Simulation summary

| compound | case | functional | result |
|---|---|---|---|
| intermediate of the gas-phase ligand exchange Sc(Me-amd)Cp2 + AlCl3 → Sc(Me-amd)CpCl + AlCpCl2 | singlet, with both the old and the new bonds; Me-amd: N,N'-dimethylacetamidinate | ωB97X-D3(BJ) | scissile Sc–C bond distance 2.54 Å; Sc-C MBO (bond broken on reaction) 0.49; scissile Al–Cl bond distance 2.20 Å; Al-Cl MBO (bond broken on reaction) 0.77; d(Sc–Cl) for the bond formed by the reaction 2.57 Å; Sc-Cl Mayer bond order (bond formed by the reaction) 0.53 |
| reactant complex of the gas-phase protolysis Sc(Me-amd)Cp2 + HCl → Sc(Me-amd)CpCl + CpH | singlet; Me-amd: N,N'-dimethylacetamidinate | ωB97X-D3(BJ) | scissile Sc–C bond distance 2.45 Å; Sc-C MBO (bond broken on reaction) 1.87; scissile H–Cl bond distance 1.36 Å; H-Cl MBO (bond broken on reaction) 0.83; d(Sc–Cl) for the bond formed by the reaction 4.43 Å; Sc-Cl Mayer bond order (bond formed by the reaction) 0.03 |